HfZnGa in C2/m
functional: DFT (r2SCAN)
reflectance (450 nm): 48 %
reflectance (550 nm): 48 %
reflectance (633 nm): 48 %
reflectance (650 nm): 48 %

Sr2Cu4AsP3 in P-4m2
functional: DFT (r2SCAN)
reflectance (450 nm): 36 %
reflectance (550 nm): 25 %
reflectance (633 nm): 36 %
reflectance (650 nm): 39 %

Zr2Cu4GaAl in P-3m1
functional: DFT (r2SCAN)
reflectance (450 nm): 51 %
reflectance (550 nm): 52 %
reflectance (633 nm): 52 %
reflectance (650 nm): 51 %

Sc8As3SeS4 in R-3m
functional: DFT (r2SCAN)
reflectance (450 nm): 25 %
reflectance (550 nm): 24 %
reflectance (633 nm): 21 %
reflectance (650 nm): 20 %

YPdPtAg in Pmmm
functional: DFT (r2SCAN)
reflectance (450 nm): 54 %
reflectance (550 nm): 54 %
reflectance (633 nm): 58 %
reflectance (650 nm): 58 %

Mg3Pd4Ga7 in C2/m
functional: DFT (r2SCAN)
reflectance (450 nm): 57 %
reflectance (550 nm): 60 %
reflectance (633 nm): 59 %
reflectance (650 nm): 59 %

Y2Pd4SnGe3 in P-4m2
functional: DFT (r2SCAN)
reflectance (450 nm): 42 %
reflectance (550 nm): 45 %
reflectance (633 nm): 61 %
reflectance (650 nm): 63 %

orthorhombic Ta2NiSe5
functional: r²SCAN+rVV10
reflectance (450 nm): 34 %
reflectance (550 nm): 38 %
reflectance (633 nm): 38 %
reflectance (650 nm): 38 %

NiCu in R-3m
functional: DFT (r2SCAN)
reflectance (450 nm): 63 %
reflectance (550 nm): 66 %
reflectance (633 nm): 71 %
reflectance (650 nm): 71 %

Y2RuIr3Si4 in P-4m2
functional: DFT (r2SCAN)
reflectance (450 nm): 48 %
reflectance (550 nm): 47 %
reflectance (633 nm): 49 %
reflectance (650 nm): 49 %

Mg2Pd5Bi in I4/mmm
functional: DFT (r2SCAN)
reflectance (450 nm): 57 %
reflectance (550 nm): 61 %
reflectance (633 nm): 63 %
reflectance (650 nm): 63 %

Ta2Nb10InSn3 in Pmmm
functional: DFT (r2SCAN)
reflectance (450 nm): 54 %
reflectance (550 nm): 55 %
reflectance (633 nm): 57 %
reflectance (650 nm): 58 %

Sc12Cu5In in Immm
functional: DFT (r2SCAN)
reflectance (450 nm): 47 %
reflectance (550 nm): 53 %
reflectance (633 nm): 58 %
reflectance (650 nm): 59 %

Sc2IrPt3Ge4 in P-4m2
functional: DFT (r2SCAN)
reflectance (450 nm): 46 %
reflectance (550 nm): 52 %
reflectance (633 nm): 52 %
reflectance (650 nm): 53 %

Ag4Al5 in C2/m
functional: DFT (r2SCAN)
reflectance (450 nm): 70 %
reflectance (550 nm): 78 %
reflectance (633 nm): 81 %
reflectance (650 nm): 82 %

BaZr2Se4 in Cmcm
functional: r²SCAN+rVV10
reflectance (450 nm): 30 %
reflectance (550 nm): 29 %
reflectance (633 nm): 31 %
reflectance (650 nm): 32 %